Computed values

| formula | space group | case | theory | remark | result |
|---|---|---|---|---|---|
| monoclinic Hf2PtS2Se4 | Cm | +2% uniaxial deformation along [001] | rev-vdW-DF2 | - | electron effective mass 1.53 electron masses |
| CuGa3 | Cmmm | - | AM05 | - | density of states within about 0.2 eV of the Fermi level 0.368 states/eV per atom; mean Fermi velocity 11.37 10⁵ m/s |
| CaHfN2 | Imma | C2/m order | DFT-PBEsol | - | density of states within about 0.4 eV of the Fermi level 0.115 states/eV per atom; energy relative to the R-3m order 154.0 meV/atom |
| monoclinic AgH4C2N3O2 | P21/c | - | rVV10 | - | mean distance from the O site to its first shell of neighbours 1.270 Å |
| tetragonal Cs2NaVClF5 | I4mm | AFM, alternating (101) planes | DFT-HSE06 | - | computed band gap 3.66 eV |
| V2MoFe | Fm-3m | - | DFT-HSE06 | - | volume 12.7 Å³ per atom |
| tetragonal Al4SnGeTe2 | I-4 | +2.4% uniaxial deformation along [110] | DFT (LDA) | - | computed smallest direct gap 0.752 eV |
| rhombohedral Sc4Ag4Te7Se | R3m | - | r2SCANh | - | computed band gap 1.21 eV |
| tetragonal ZnSn3O4 | I4mm | - | DFT (LDA) | doubtful: it includes the strain energy of another functional's geometry | formation energy -1.49 eV per atom |
| trigonal Mg5HgS4Se2 | P3m1 | under biaxial strain of -4.5% in the (11-20) plane, other dimensions fixed | B1WC | - | computed band gap 2.35 eV |
| L12 TiPd3 | - | -2% biaxial strain parallel to (111) | DFT-HSE06 | - | computed band gap 0.00 eV |
| monoclinic MnNi2 | P21/m | - | DFT-PBEsol | - | magnetic moment 0.00 μB per atom |
| cubic PbTi2ZrO6 | Fm-3m | pressurized to 8 GPa | PBEsol+DMFT | - | largest lasting moment of a d shell in the paramagnet 0.041 μB; largest instantaneous moment of a d shell 1.178 μB; mass enhancement of the quasiparticles 1.016 |
| MgAg2MnO4 | P2/m | - | DFT (LDA) | - | magnetic moment 0.38 μB per atom |
| hexagonal V2MoS6 | P-6m2 | - | MS-B86bl | - | computed band gap 0.00 eV |
| tetragonal Ni3P | I-4 | uniaxially strained by +2.4% along [001], zero transverse strain | DFT-r2SCAN | - | mean distance to the nearest neighbour 2.225 Å; shortest distance from Ni to its first shell of neighbours 2.199 Å; longest distance from Ni to its first shell of neighbours 3.009 Å |